[DFT-HSE06] S1 Se1 Zr2 (Imma) (remark: doubtful: it includes the strain energy of another functional's geometry): ΔE_mix vs. P4/nmm ZrS and P4/nmm ZrSe = 20.48 meV atom⁻¹